Formula  Symmetry  Functional  λ at the reflectance dip [nm]  Minimum reflectance of the dip [%]
ZrBi2  #140  r²SCAN+rVV10  410  54